{"formula": "C6H8Cl2CuN4", "sg": "P-1, #2", "xc": "r2SCAN+rVV10", "gap slope with pressure [meV/GPa]": -130, "computed gap slope with log volume [eV]": 2.28, "computed least direct gap slope with log volume [eV]": 1.79, "log moment slope with log volume": 0.11, "hydrostatic bulk modulus [GPa]": 17.5}
{"formula": "IrSbSe", "sg": "P2_1/c, #14", "xc": "r2SCAN", "gap slope with pressure [meV/GPa]": 15.7, "computed gap slope with log volume [eV]": -2.13, "computed least direct gap slope with log volume [eV]": -2.78, "hydrostatic bulk modulus [GPa]": 136}
{"formula": "RbFeSe2", "sg": "C2/c, #15", "xc": "r2SCAN+rVV10", "gap slope with pressure [meV/GPa]": -42.3, "computed gap slope with log volume [eV]": 0.81, "computed least direct gap slope with log volume [eV]": 0.75, "log moment slope with log volume": 0.18, "hydrostatic bulk modulus [GPa]": 19.2}
{"formula": "RhNb3(PO4)6", "sg": "R3, #146", "xc": "r2SCAN", "gap slope with pressure [meV/GPa]": -6.6, "computed gap slope with log volume [eV]": 0.40, "computed least direct gap slope with log volume [eV]": 0.31, "hydrostatic bulk modulus [GPa]": 61.4}